{"formula": "Mg2CdZnTe4", "sg": "I-42m", "case": "+2% equibiaxial strain in (001)", "xc": "M08-SO", "calculated minimum direct band gap [eV]": 3.451}
{"formula": "K5HF4", "sg": "R-3m", "xc": "vdW-DF", "calculated minimum direct band gap [eV]": 4.610}
{"formula": "C6H6IN", "sg": "P2_1/m", "xc": "HSE06+D3(BJ)", "calculated minimum direct band gap [eV]": 4.673}
{"formula": "C6H6BFO2", "sg": "P2_1/c", "case": "-1% equibiaxial strain in (010)", "xc": "GW (G0W0@PBE)", "calculated minimum direct band gap [eV]": 6.412}
{"formula": "zircon-type YbAsO4", "case": "+1.5% axial strain in the [001] direction", "xc": "HSE12", "remark": "4f levels left out", "calculated minimum direct band gap [eV]": 6.457}
{"formula": "Pt5PdS12", "sg": "C2/m", "case": "-0.8% axial strain in the [100] direction", "xc": "CAM-B3LYP", "calculated minimum direct band gap [eV]": 3.780}
{"formula": "KSnAs", "sg": "P6_3mc", "case": "-1% equibiaxial strain in (10-10)", "xc": "LDA", "calculated minimum direct band gap [eV]": 0.477}
{"formula": "Hg3PI3", "sg": "Pm", "case": "lattice fixed to that of Hg3AsI3", "xc": "LDA", "calculated minimum direct band gap [eV]": 0.432}